Calculated properties

quartz (SiO2) in P3_221, no. 154, Ge–F complex (Ge_Si–F_i), charge -1, atom: F with 1 Ge at 1.84 Å, part of the defect by HSE06 ΔSCF on r2SCAN geometries (remark: such values missed their lab check, which had only other elements) -> ΔEB(F 1s) relative to F_O (q = +1) -7.54 eV
amorphous HfO2 with 6.7 OH per nm², F atom (bonded to C; one of 3 alike) of intact adsorbed CF3COOH, coverage 0.84 per nm² by PBEsol ΔSCF on r2SCAN+rVV10 geometries (remark: not checked against measurements; one small patch, and a learned potential made the glass; at best metastable, as a reacted form is lower; a bond of the surface opens) -> chemical shift ΔEb of the fluorine 1s binding energy relative to fluorine bonded to carbon in CF3COOH vapour -2.03 eV
am-Al2O3 with a surface F concentration of 7.2 at./nm², F atom (bonded to Mo, and to Al of the surface) of intact adsorbed MoF6, adsorbate coverage of 0.90 per nm² by PBEsol ΔSCF on r2SCAN+rVV10 geometries (remark: not checked against measurements; one small patch, and a learned potential made the glass; the surface is metastable, as it has a lower form; at best metastable, as a reacted form is lower; less sure, as electrons probably drifted into a level that the hole pulls down) -> chemical shift ΔEb of the fluorine 1s binding energy relative to fluorine bonded to molybdenum in MoF6 vapour 0.56 eV
Ir(111) with a quarter monolayer of O adsorbed at fcc hollows in a (2×2) pattern, F atom (bonded to C, and to Ir of the surface) of intact adsorbed hexafluorobutadiene, adsorbate coverage of 0.98 per nm² by r2SCAN ΔSCF on r2SCAN+rVV10 geometries (remark: not checked against measurements; at best metastable, as a reacted form is lower; a bond of the surface opens) -> F 1s binding energy shift relative to F bonded to C in gas-phase C4F6 (1.31 Å from its heavy neighbor), with the adsorbate-free surface's work function added -4.17 eV, initial-state part of the F 1s shift (relative to F bonded to C in gaseous C4F6, 1.31 Å from its heavy neighbour, after adding the adsorbate-free surface's work function) -0.90 eV, final-state (screening) part of the F 1s shift (relative to F bonded to C in gaseous C4F6, 1.31 Å from its heavy neighbour, after adding the adsorbate-free surface's work function) -3.27 eV